Compound  Symmetry  Functional  Density [g/cm³]  Energy above competing phases [meV/atom]  Cohesive energy [eV/atom]  States at Fermi level [per eV per atom]
MnFe2Co  I4/mmm  r2SCAN  7.98  195  4.28  0.53